crystal, case, method, remark, minimum E_seg with respect to an equivalent bulk NiAl site (negative if bound) [eV]
interstitial N at the Σ9 (221)[1-10] symmetric tilt grain boundary in CsCl-type NiAl, 1.35 solute atoms per nm², r2SCAN, not checked against measurements; a lower structure may exist, -1.35